an O vacancy with added H near the interface of HfO2 on Ge(001), 0.4 Å into the amorphous HfO2 from interface 1, the upper (001) face of Ge against HfO2 by r²SCAN (remark: one site in one model; includes a wider rearrangement of the stack; not checked against measurements) -> H dissociation energy to an interstitial site 1.4 Å into a-HfO2, EF at the Ge VBM (positive if bound) 0.12 eV